Calculated properties

[PBEsol] Co1 Fe3 Ni3 Pt1 (Pmm2): magnetic moment per atom = 1.49 Bohr magnetons per atom
[PBEsol] La2AsTe (R-3m): ΔHf = -1.63 eV/atom